Simulation summary

According to DFT (r2SCAN), AuFeNi2 [I4/mmm, no. 139] (remark: the magnetic order is undecided) has a maximum local magnetic moment of 3.19 μB, a saturation magnetization of 1.02 T, a spin polarization ratio at the Fermi energy (absolute value) of 48 % and a lowest energy among non-FM spin configurations, referenced to FM of 0.0 meV per magnetic atom.
At the r2SCAN+U+rVV10 level, BiCuNi2O6 [R-3] shows a magnetization M of 0.00 μ_B/atom.
At the HSE06+D3 level, BiCo2GaO5 [P21/c, no. 14] shows a magnetization M of 0.00 μ_B/atom.
According to DFT (r2SCAN), AgCrZr2 [P4mm, no. 99] (remark: the magnetic order is undecided) has a magnetization M of 0.10 μ_B/atom.